Ir(CH2CHCH2)2(ads) → Ir(CH2CHCH2)(CH2CHCH)(ads) + H(ads) on the Ir(100) surface
functional: harmonic transition-state theory on r2SCAN+rVV10//rev-vdW-DF2
remark: the same calculation in rev-vdW-DF2 missed its lab check on barriers
log10 k_fwd (s⁻¹) at 200 °C: 10.5
log10 k_fwd (s⁻¹) at 300 °C: 10.9
log10 k_fwd (s⁻¹) at 400 °C: 11.2
log10(k_rev/s⁻¹) at 300 °C, per site at unit coverages: 5.8

scission of surface-bound RhCl(PF3)2 into surface-bound RhCl(PF3) and PF3 on Rh(111) predosed with B to 23.5 atoms/nm², lateral cell area: 1.57 nm²
functional: harmonic transition-state theory on optB88-vdW//rev-vdW-DF2
remark: the same calculation in rev-vdW-DF2 missed its lab check on clean surfaces' barriers; the surface itself rearranges; a bond is so stretched that an adsorbate may be little more than its pieces; the layer rearranges into a higher form than its reference, and a lower one may exist; it may split as it lands; the layer has a lower arrangement that the search missed; the barrier may be far too high, as the path may not begin at the reactant's lowest pose; the search may have missed a lower arrangement of the layer; may be too fast, as any rise to the separated fragments isn't counted
log10 k_fwd (s⁻¹) at 200 °C: 3.4
log10 k_fwd (s⁻¹) at 300 °C: 5.2
log10 k_fwd (s⁻¹) at 400 °C: 6.5